{"compound": "Ti3TaNb3C7", "space_group": "#160", "system": "N_C defect (site 5 of 7), 4.76% N substitution", "method": "GGA-PBEsol", "density of states within about 0.4 eV of the Fermi level [states/eV per atom]": 0.305}
{"compound": "BaCu2Al", "system": "(11-20) film, about 13 Å thick (on the ordered crystal's own axes)", "method": "WC", "remark": "doubtful", "density of states within about 0.2 eV of the Fermi level [states/eV per atom]": 0.759}
{"compound": "BeO2", "space_group": "Pa-3", "method": "HSE", "lattice constant a [Å]": 4.263, "density [g/cm³]": 3.515, "mean distance to the nearest neighbour [Å]": 1.562, "mean distance from O to its nearest neighbour [Å]": 1.436}
{"compound": "Sb6S2Te7", "space_group": "#12", "system": "P_Te defect (site 2 of 4), 1 in every 21 substituted", "method": "BEEF-vdW", "remark": "doubtful: it includes the strain energy of another functional's geometry", "substitution energy [eV]": 0.9}
{"compound": "Y6AsSe5", "space_group": "#12", "system": "Cl_Se defect (site 2 of 3), 1 in every 15 substituted", "method": "DFT-LDA", "density of states within about 0.4 eV of the Fermi level [states/eV per atom]": 0.479}
{"compound": "WNiSi(0 0 1) slab", "space_group": "#62", "system": "10.4-Å-thick slab", "method": "GGA-PBEsol", "surface energy [J/m²]": 2.9}
{"compound": "tetragonal perovskite KNbO3", "system": "Eu_K defect, 1 in every 6 substituted", "method": "HSE", "remark": "doubtful: the cell isn't fully relaxed", "theoretical widest gap near the Fermi level [eV]": 2.200, "theoretical gap between filled and empty levels [eV]": 0.000, "net spin moment of the cell [μB]": 6.75, "largest spin moment on one atom [μB]": 6.848}
{"compound": "Y2CdGe2", "space_group": "P4/mbm", "system": "Ga substituting for Ge, 1 in 12", "method": "r²SCAN", "lattice constant a [Å]": 7.295, "lattice constant c [Å]": 4.210, "mean distance from the doped site to its nearest neighbour [Å]": 2.508, "change in volume per atom [%]": 0.171}
{"compound": "Sc5Ge3", "space_group": "#193", "system": "Hf_Sc defect (8-fold site), 1 in every 20 substituted", "method": "GGA-PBEsol", "substitution energy [eV]": 0.4}
{"compound": "WMoRhCo5", "space_group": "#38", "method": "vdW-DF2", "magnetic moment [μB per atom]": 0.2}
{"compound": "ZrNi5Al4", "space_group": "#123", "method": "PET-OMat-S (machine-learned potential)", "formation energy [eV per atom]": -0.6}
{"compound": "GdPdSb", "system": "thin film exposing the (10-10) face, thickness ~8 Å, Pt replacing the outermost Pd atoms", "method": "HSE03", "theoretical band gap [eV]": 0.0}